{"formula": "NbLi₂SbO₆", "sg": "R3", "case": "R3 order with 77% unlike pairs", "xc": "PBE", "remark": "doubtful: it includes the strain energy of another functional's geometry", "energy difference ΔE with respect to the R3 arrangement having 46% dissimilar-atom pairs [meV atom⁻¹]": -13.74}
{"formula": "magnesium aluminum niobium oxide Mg₂AlNbO₆", "sg": "R3", "case": "R3 order with 77% unlike pairs", "xc": "PBE", "energy difference ΔE with respect to the R3 arrangement having 46% dissimilar-atom pairs [meV atom⁻¹]": 25.30}
{"formula": "cadmium zinc tin oxide CdZnSn₂O₆", "sg": "R3", "case": "R3 order with 50% unlike pairs", "xc": "PBEsol", "energy difference ΔE with respect to the R3 arrangement having 46% dissimilar-atom pairs [meV atom⁻¹]": 47.83}